At the DFT (PBEsol) level, randomly placed Pt atoms on Ni sites in NiAl (Pm-3m) (25.0 per 100 lattice sites, or 50% of the Ni sites) shows a shortest distance from Ni to the nearest Ni of 2.83 Å, a shortest distance from Ni to the nearest Pt of 2.81 Å, a shortest distance from Ni to the nearest Al of 2.41 Å, a shortest distance from Pt to the nearest Pt of 2.86 Å, a shortest distance from Pt to the nearest Al of 2.50 Å and a shortest distance from Al to the nearest Al of 2.67 Å.